Y₂BiO₂ (#139) | PBE (remark: doubtful: it includes the strain energy of another functional's geometry) | formation energy -2.70 eV per atom
SnSi2 (I41/amd) | LDA | volume 19.1 Å³ per atom
InAlSe2 (Cm) | PBE+D3 | calculated widest gap near the Fermi level 1.211 eV | calculated gap between filled and empty levels 1.211 eV
Al₂PCl (#31), 2D form, 1 ML | RPBE+D3 | calculated band gap 0.72 eV
GaAl (#166), mercury-for-gallium substitution, 1/25 substitution | PBEsol (remark: doubtful) | density of states within about 0.4 eV of the Fermi level 0.367 states/eV per atom
BiSbS₃ (#8) | PBE+D3(BJ) | volume 24.6 Å³ per atom
BaCaF₄ (#166), (11-20)-oriented surface, 6.3 Å thick | HSE06@PBE | electron affinity 0.81 eV
Pb₃C₂Ge (#156), boron-for-carbon substitution (site 2 of 2), x_B = 12.5% | TPSS | density of states within about 0.4 eV of the Fermi level 0.197 states/eV per atom
HfZrGe₂O₈ (#82) | MACE-MPA-0+D3(BJ) (machine-learned potential) | formation energy -2.82 eV per atom
alpha-silicon nitride, gallium-for-silicon substitution (site 2 of 2), 1/12 substitution | PET-OMat-S (machine-learned potential) | substitution energy 2.98 eV
Ga3As2Sb (P3m1), C substituting for As (site 2 of 2), 5.56% C | r2SCAN | calculated gap between filled and empty levels 0.000 eV
Pt₃AuAg (#2) | PBEsol | mean distance from Pt to its 12 nearest neighbours 2.805 Å
SnGeSSe3 (P3m1), neutral S interstitial, 24-atom cell, from the pure elements | PBE+D3(BJ) (remark: doubtful: a reported test of magnetic order or of stability may not show what is said of it) | formation energy 0.22 eV
NbWS4 (Cm), sheet, 1 layer | r2SCAN+D3(BJ) | cleavage energy 0.48 J/m²
Pd₇Ga₃ (#12), (0 1 0)-oriented surface, 4.1 Å thick | r2SCAN | density of states within about 0.2 eV of the Fermi level 0.432 states/eV per atom
Sc₃C₂F (#164), (11-20)-oriented surface, 8.3 Å thick | PBEsol | surface energy 2.23 J/m²
Sn₂S₃Se (#11), 2D form, 2-layer slab | r2SCAN+D3(BJ) | ionization potential 6.51 eV
HfTiC2 (R-3m), (10-10) surface, 4.6 Å film | PBEsol | work function 3.94 eV
SrCaTe2 (P4/mmm), (110) surface, 9.7 Å film | MACE-MPA-0 (machine-learned potential) | surface energy 0.30 J/m²
ZnCdSSe (Pm) | PBE (remark: doubtful) | static dielectric constant 11.0
Ag₂AuSn (#156), cadmium-for-silver substitution (next to 9 Ag and 3 Sn), x_Cd = 25% | PBEsol | lattice constant a 3.043 Å | lattice constant c 9.713 Å | mean distance from the doped site to its 12 nearest neighbours 3.113 Å | change in volume per atom 3.495 %
GaAl2As3 (P3m1), (11-20) surface, 8.0 Å film | PET-MAD-S 1.6 (machine-learned potential) | surface energy 0.79 J/m²
NbWTe4, sheet | PW91 (remark: doubtful) | density of states within about 0.4 eV of the Fermi level 0.549 states/eV per atom
HfSnSe₃Te (#156) | PBE+D3(BJ) | formation energy -0.72 eV per atom
Al2AsBi (R3m), (11-20) surface, 8.4 Å film | revPBE (remark: doubtful: it includes the strain energy of another functional's geometry) | surface energy 0.30 J/m²
TaW₂ReSe₈ (#25), chromium-for-tungsten substitution (site 1 of 2), 1/4 substitution | SevenNet-l3i5 (machine-learned potential) (remark: doubtful: it includes the strain energy of another functional's geometry) | substitution energy 0.50 eV
SnPbSSe, 2D form | PBE (remark: doubtful: it includes the strain energy of another functional's geometry) | energy of mixing from Sn2SSe and Pb2SSe as such sheets -1.947 meV/atom
CuAu-I InAlAs₂, neutral indium monovacancy, (001)-oriented, in-plane biaxial strain of -2.4%, supercell size 32 atoms | PBE (remark: doubtful) | net spin moment of the cell 0.038 μB | largest spin moment on one atom 0.002 μB
silver indium selenide (#129) | PBEsol | formation energy -0.28 eV per atom [measured: AgInSe2 (I-42d): formation enthalpy = -241.8 kJ/mol]
dizirconium silicide (#140), gallium-for-silicon substitution, 1/8 substitution | PBEsol | lattice constant a 6.565 Å | lattice constant c 5.285 Å | mean distance from the doped site to its 10 nearest neighbours 2.791 Å | change in volume per atom 0.570 %
chalcopyrite magnesium germanium phosphide, aluminum-for-germanium substitution, 1/8 substitution | LDA | substitution energy 0.03 eV
D022 NbGa₃, (1 0 0)-oriented surface, 7.7 Å thick | PBEsol | density of states within about 0.2 eV of the Fermi level 0.567 states/eV per atom